Simulation summary

r2SCAN+rVV10 run on KLiIrCl6 (space group P-31c) finished: volume magnetization μ0M = 0.050 T
DFT-r2SCAN run on Sc2Ru5ZnSi2 (space group P4/mbm, tetragonal) finished: volume magnetization μ0M = 0.11 T, spin polarization at EF = -39 %
DFT-r2SCAN run on LaYMg (space group I4mm, tetragonal) finished: volume magnetization μ0M = 0.089 T, spin polarization at EF = -8 %
r2SCAN+U run on NaFeTc2O8 (space group C2/m, monoclinic) finished: volume magnetization μ0M = 0.20 T, spin polarization at EF = -100 %
DFT-r2SCAN run on PuB2C (space group R-3m, rhombohedral) finished: volume magnetization μ0M = 0.44 T, spin polarization at EF = 34 %
DFT-r2SCAN run on Li2EuYF8 (space group I-4, tetragonal) finished: volume magnetization μ0M = 0.48 T
DFT-r2SCAN run on ScNi6In6 (space group Immm) finished: volume magnetization μ0M = 0.058 T, spin polarization at EF = 24 %
DFT-r2SCAN run on Y8RuAg2 (space group C2/m, monoclinic) finished: volume magnetization μ0M = 0.018 T, spin polarization at EF = 16 %